Calculated properties

We ran r2SCAN on W3Cr2 [P4/mmm] and found that its density of electronic states at εF is 0.45 per eV per atom.

When Ba2Pd6AlAs [R-3m] is calculated with r2SCAN, the density of electronic states at εF is 0.11 per eV per atom.

We ran r2SCAN on LaNi2Zn5 [Immm] and found that its density of electronic states at εF is 0.52 per eV per atom.

We ran r2SCAN on HfCuGa2 [Cmcm] and found that its density of electronic states at εF is 0.43 per eV per atom.